DFT results

bare Mo(110), band of the skeletal bend at C bonded to two C, Mo and N (mixed with the Mo-C stretch of C bonded to two C, Mo and N; the highest in wavenumber of 3 such; one mode per cell) at the reacting site after the step aniline → NHPh* + H* (aniline dissociates at a bond to H), 1.1 nm² cell
functional: rev-vdW-DF2
remark: not checked against measurements; the product may have lower forms
infrared intensity (per cell, field normal to the surface): 0.2 km/mol

reaction AlCpI2* → AlI2* + (Cp)* on Al/Cu-terminated η2-CuAl(001) (axes b < c < a)
functional: rev-vdW-DF2
remark: this method puts whole depositions too far uphill; an adsorbate's ring lies on the surface, and has nearly left its metal
reaction energy (each species adsorbed separately): 0.18 eV

otherwise clean InP(110), reaction In(CH3)2* → InCH3* + CH3* (decomposition of an adsorbed fragment; the group's CH3 moves to a surface In atom that is bonded to its site, and its In atom bonds to a surface In atom that is bonded to its site) at two bonded surface atoms (In-CH3 and P-In(CH3)2), 1.47 nm² cell
functional: RPBE//r²SCAN+rVV10
remark: not checked against measurements; the surface rearranged as it relaxed
reaction energy: 0.01 eV

protonolysis reaction InH₂Cl(g) + H₂(g) → InH₃(g) + HCl(g)
functional: r²SCAN-D4//ωB97X-D3(BJ)
reaction enthalpy at 298 K: 119.8 kJ/mol